Computed values

When a neutral Ni-on-Pd antisite in PdNiSi in P31m (27-atom cell) is calculated with DFT-LDA, the average outward movement of the atoms coordinating the defect site is -0.052 angstrom and the maximum host-atom displacement Δr_max is 0.112 angstrom.